Calculated properties

Zn2Ni(BF4)2F6 (R-3) by HSE06 hybrid DFT -> computed bandgap 3.3 eV
Rb2Mg2SbAs (P4mm), gap: HSE06, wavelength: 589, thickness: 500 by r²SCAN with independent particles and HSE06's gap, where absorption reaches 1 per μm (remark: by direct transitions alone, 0.13 eV above the indirect gap) -> optical absorption edge taken at α = 1 μm⁻¹ 1.74 eV
Ba3AlO3NH2 (Cmce) by HSE06 hybrid DFT -> computed minimum direct band gap 4.45 eV
ZrInAl2 (P4/mmm) by r2SCAN meta-GGA -> net magnetization 0.0 μ_B/atom
ZrVGe (I4/mmm) by r2SCAN meta-GGA -> net magnetization 0.0 μ_B/atom
Ru3Rh3Pt4Ge2 (P3m1) by r²SCAN+rVV10 -> volumetric mass density 14.94 g cm⁻³, ΔE vs. competing phases 209 meV/atom, E_coh per atom 5.87 eV/atom, density of states at the Fermi energy 0.85 per eV per atom
Dy12Ti2Si10O41(20-1) (C2/m) by r2SCAN meta-GGA -> surface formation energy 1.5 J m⁻²
NaZr2B5 (R-3m) by r²SCAN+rVV10 -> atomic volume 12 Å^3/atom
La2BiInO7 (P4122) by HSEsol -> computed bandgap 2.1 eV
ErCo3Si2(101) (Imma), spin polarization neglected by r2SCAN meta-GGA -> surface formation energy 2.3 J m⁻²
NaBa2IrO6 (Fm-3m) by r2SCAN meta-GGA -> decomposition energy per O2 released 2.17 eV per molecule, first-step weight loss due to O2 release 2.4 %
VFeB6 (Pmn21) by r2SCAN meta-GGA -> volumetric mass density 4.82 g cm⁻³, ΔE vs. competing phases 30 meV/atom, E_coh per atom 6.14 eV/atom, density of states at the Fermi energy 0.19 per eV per atom
La3AsSe3(11-20) (R3c) by r²SCAN+rVV10 -> surface formation energy 1.0 J m⁻²
KPt3In5Ga (P-3m1) by r²SCAN+rVV10 -> volumetric mass density 8.41 g cm⁻³, ΔE vs. competing phases 42 meV/atom, E_coh per atom 4.05 eV/atom, density of states at the Fermi energy 0.39 per eV per atom
Zr5Pd6Sn9 (P2221) by r2SCAN meta-GGA -> B_0 106 GPa
IrAsS (Pca21) by r²SCAN, without spin-orbit coupling, averaged at 300 K, over all directions -> direction-averaged hole mass 0.79 m₀